Simulation summary

At the PBEsol level, LuFeC (P42/mmc) shows a formation energy per atom of -0.27 eV atom⁻¹. According to r2SCAN+U, LaMnF6 (P2_1/m) has a theoretical band gap of 2.14 eV. At the r2SCAN+U level, LaCoInO5 (Pbam) shows a crystallographic density Dx of 6.28 g/cm3 and an energy relative to competing phases of 240 meV/atom. At the r2SCAN level, Be6P3N (I-4m2) shows an average volume per atom of 12.2 Å^3/atom. At the r2SCAN+U level, Th2Mo2O7 (Fd-3m) shows a bulk modulus of 199 GPa. At the r2SCAN level, Mn2Ni2GeSi (Pmc2_1) shows a crystallographic density Dx of 7.22 g/cm3, an energy relative to competing phases of 9 meV/atom, a cohesive energy of 4.47 eV atom⁻¹ and a DOS at the Fermi level of 0.33 per eV per atom. According to r2SCAN+rVV10, NbAl2C3 (P-3m1) has an average volume per atom of 11.2 Å^3/atom. At the r2SCAN+rVV10 level, Zn3ZrS5 (Pmma) shows an average volume per atom of 20.2 Å^3/atom. At the r2SCAN level, La2FeTe4 (P2_1/m) shows a theoretical band gap of 0.00 eV. According to r2SCAN+rVV10, Sn4As2Se (R-3m) has a crystallographic density Dx of 6.47 g/cm3, an energy relative to competing phases of 120 meV/atom, a cohesive energy of 3.32 eV atom⁻¹ and a DOS at the Fermi level of 0.38 per eV per atom. At the r2SCAN level, Li2BON (Pmmn) shows a formation energy per atom of -1.57 eV atom⁻¹. According to r2SCAN+U, calcite-type NiCO3 has an O2 release energy of 5.02 eV per molecule and a first-step weight loss due to O2 release of 40.4 %. At the r2SCAN level, YCoSi2 (P2_1/m) shows a bulk modulus of 133 GPa. According to r2SCAN+DMFT at 600 K with a fixed double counting, Y2VMnC3 (C2/m) (double counting: fixed, bands: r2scan, kelvin: 600) has a relative DMFT spectral weight of the magnetic ions at the poorer gap edge (taken as 0 for no gap or a gap set by a wide band) of 0.00 %. According to r2SCAN, the (110) surface of Sr4Ca4Ti3Ge5O24 (P1) has a surface formation energy of 1.30 J m⁻². At the r2SCAN+rVV10 level, KAgCuF6 (C2/c) shows a maximum atomic magnetic moment μ_max of 1.16 μ_B, a volume magnetization μ0M of 0.00 T and a FM stabilisation energy against the most favourable competing order of -48.5 meV per magnetic atom. According to G₀W₀@r2SCAN, with r2SCAN's spin-orbit correction, Ba4As2Te (I-42d) (light: 638, lifetime: 1, gap: G0W0, bands: semilocal) has a theoretical absorber band gap in the cell of 1.94 eV. At the r2SCAN+U level, FeScRuO5 (P2/m) shows an average volume per atom of 12.0 Å^3/atom. At the r2SCAN level, CmCoSi (Pnma) shows a maximum atomic magnetic moment μ_max of 6.71 μ_B, a volume magnetization μ0M of 0.00 T, a modulus of the electron spin polarization P(EF) of 0.00 % and a FM stabilisation energy against the most favourable competing order of -31 meV per magnetic atom. At the r2SCAN+rVV10 level, NpPd2Sb (Pnma) (remark: the magnetic order is undecided) shows a magnetic moment of 1.02 μB/atom. According to r2SCAN, Ta3W (P4/mmm) has a modulus of rigidity of 68 GPa and a tensile modulus of 184 GPa. At the r2SCAN level, a (100)-oriented Nb4Mn8Sn3Ge surface (Pm-3m) shows a surface formation energy of 1.47 J m⁻². According to r2SCAN+rVV10, Ag3AlP2 (Cmce) has an average volume per atom of 18.2 Å^3/atom. According to r2SCAN, PbF2 (P4_12_12) has a formation energy per atom of -2.51 eV atom⁻¹. In experiments on PbF2 (orthorhombic, Pnma), the formation enthalpy is -664 kJ/mol.